Computed values

compound & case & method & remark & result \\
\hline
freestanding Hf$_{0.5}$Zr$_{0.5}$O$_2$ membrane with (101) faces and 6 cation layers, derived from the tetragonal P42/nmc polymorph & indexed on a 3.6 × 3.6 × 5.2 Å cell, Hf and Zr in alternate planes, bare, doped with 1 La for Hf and 1 interstitial H per 45 Å² cell, dopants in the middle layers & LDA on r²SCAN+rVV10 geometries & not checked against measurements; the doped film is only metastable & solution energy (taking up hexagonal La2O3 and H2O and giving off monoclinic HfO2) 0.055 eV per La; magnitude of the change on doping in the vacuum-level step 0.33 eV \\
freestanding (-111)-oriented monoclinic HfO$_2$ (P21/c) thin film with a thickness of 6 cation layers & clean surfaces, 2 La substituting for Hf and 1 O vacancy per 44 Å² cell, dopants in the central layers & r²SCAN+rVV10 & not checked against measurements & solution energy (taking up hexagonal La2O3 and giving off monoclinic HfO2) 1.098 eV per La; magnitude of the change on doping in the vacuum-level step 0.36 eV \\